{"compound": "CaFeRuAs2", "space_group": "I-4m2, no. 119", "method": "r²SCAN", "formation enthalpy [eV per atom]": -0.59}
{"compound": "Pt5Ge2", "space_group": "C2/c", "method": "r²SCAN", "imaginary part of the interband dielectric function at 3 eV": 13, "imaginary part of the interband dielectric function at 5 eV": 8.4}
{"compound": "CaPtAs", "space_group": "I4_1md, no. 109", "method": "r²SCAN", "imaginary part of the interband dielectric function at 3 eV": 7.7, "imaginary part of the interband dielectric function at 5 eV": 5.8}
{"compound": "FeSnRuO6", "space_group": "P4_2nm, no. 102", "method": "HSE06", "maximum magnitude of the atomic-sphere moment μ(Fe) [Bohr magnetons]": 4.04, "maximum magnitude of the atomic-sphere moment μ(Ru) [Bohr magnetons]": 1.65}
{"compound": "Ru3RhAl4", "space_group": "I4/mmm, no. 139", "method": "r²SCAN", "average Ru Bader charge [e]": -2.09, "average Rh Bader charge [e]": -2.02, "average Al Bader charge [e]": 2.07}
{"compound": "ordered YIn0.5Ga0.5", "space_group": "P4/mmm, no. 123", "method": "r²SCAN", "unscreened Drude plasma frequency ħω_p [eV]": 3.88, "minimum unscreened plasma energy over polarizations [eV]": 3.27, "ħω of the lowest plasmon [eV]": 12.84, "α_s (opaque sample) [%]": 41, "fraction of daylight transmitted by a 10-nm-thick film [%]": 21, "width of the hyperbolic frequency range [eV]": 0.00}
{"compound": "Na3Sc2PuSe6", "space_group": "C2/m, no. 12", "method": "r2SCAN shifted to the HSE06 gap", "refractive index in the long-wavelength limit": 2.33, "electronic contribution to the dielectric constant": 5.44, "589 nm refractive index": 2.47, "long-wavelength Δn": 0.206, "double refraction for 589 nm light": 0.282, "photon energy hν at the 1 per micron onset of direct absorption [eV]": 2.65}
{"compound": "Ca2RhIn", "space_group": "Cm, no. 8", "method": "r2SCAN+rVV10", "elastic stiffness C44 [GPa]": 16.0, "elastic stiffness C55 [GPa]": 21.7, "elastic stiffness C66 [GPa]": 28.5, "elastic stiffness C15 [GPa]": -2.2, "elastic stiffness C25 [GPa]": 8.2, "elastic stiffness C35 [GPa]": -1.7}
{"compound": "La4GaTeS2", "space_group": "P2/m, no. 10", "method": "r2SCAN+rVV10", "V/N [Å³ per atom]": 28.8}
{"compound": "BaCo(PO4)2", "space_group": "C2/m, no. 12", "method": "r2SCAN+U", "mean Bader atomic volume of barium [Å3]": 24.4, "mean Bader atomic volume of cobalt [Å3]": 6.5, "mean Bader atomic volume of phosphorus [Å3]": 2.9, "mean Bader atomic volume of oxygen [Å3]": 14.3}
{"compound": "Y3Ru4Al12", "space_group": "P6_3/mmc, no. 194", "method": "r²SCAN", "net magnetic moment μ [Bohr magnetons per atom]": 0.04}
{"compound": "BaLa2MgRu", "space_group": "P4/mmm, no. 123", "method": "r²SCAN", "electron occupation of the 5p subshell per barium atom": 5.9, "normalized first moment of the occupied Ba 5p projected density of states about E_F [eV]": -14.41, "electron occupation of the 5d subshell per lanthanum atom": 2.5, "normalized first moment of the occupied La 5d projected density of states about E_F [eV]": -1.58, "electron occupation of the 4f subshell per lanthanum atom": 0.2, "normalized first moment of the occupied La 4f projected density of states about E_F [eV]": -1.42}
{"compound": "BaB2S4", "space_group": "Cccm, no. 66", "method": "r²SCAN", "average Ba Bader charge [e]": 1.55, "average B Bader charge [e]": 1.63, "average S Bader charge [e]": -1.20}
{"compound": "AgIn2Ga", "space_group": "P4/mmm, no. 123", "method": "r²SCAN", "V/N [Å³ per atom]": 21.2}
{"compound": "CuOsO4", "space_group": "P2/c", "method": "r²SCAN", "magnetic polarization J [T]": 0.18, "DOS spin polarization at E_F [%]": 70}
{"compound": "La9B3C6Br5", "space_group": "Pmmn", "method": "r²SCAN", "g(E_F) [per eV per atom]": 0.38}
{"compound": "InSn2S3", "space_group": "Immm, no. 71", "method": "r²SCAN", "average In Bader charge [e]": 0.99, "average Sn Bader charge [e]": 1.07, "average S Bader charge [e]": -1.04}
{"compound": "ordered Bi2Se2.5S0.5", "space_group": "C2/m, no. 12", "method": "r2SCAN+rVV10", "mean Bader atomic volume of bismuth [Å3]": 23.8, "mean Bader atomic volume of selenium [Å3]": 35.0, "mean Bader atomic volume of sulfur [Å3]": 26.6}
{"compound": "NbRhP", "space_group": "Pnma", "method": "r²SCAN", "g(E_F) [per eV per atom]": 0.59}
{"compound": "CaHf5N6", "space_group": "C2/m", "method": "r²SCAN", "volume-normalized absorption cross section of a small nanosphere in water (400–700 nm) [μm²/μm³]": 58, "volume-normalized absorption cross section of a small nanosphere in water (700–1350 nm) [μm²/μm³]": 1.8}
{"compound": "NbFe4Pd", "space_group": "F-43m, no. 216", "method": "r²SCAN", "volume-normalized absorption cross section of a small nanosphere in water (400–700 nm) [μm²/μm³]": 13, "volume-normalized absorption cross section of a small nanosphere in water (700–1350 nm) [μm²/μm³]": 3.5}
{"compound": "Y3RuCu2", "space_group": "P4/mmm, no. 123", "method": "r²SCAN", "g(E_F) [per eV per atom]": 0.57}
{"compound": "Na2CdTiO4", "space_group": "I-4, no. 82", "method": "r²SCAN", "density-of-states mass of conduction electrons [m₀]": 0.66, "effective density of states at the conduction band edge at 300 K [per cm³]": 1.3e+19, "energy difference between the first and second conduction bands [eV]": 2.02, "m_h* [m₀]": 4.9, "valence-band density-of-states effective mass [m₀]": 8.5, "effective DOS N_v (T = 300 K) [per cm³]": 6.2e+20}
{"compound": "Ca5Au3", "space_group": "I4/mcm, no. 140", "method": "r²SCAN", "reflectivity for light of wavelength 450 nm [%]": 70, "reflectivity for light of wavelength 550 nm [%]": 73, "reflectivity for light of wavelength 633 nm [%]": 71, "reflectivity for light of wavelength 650 nm [%]": 70}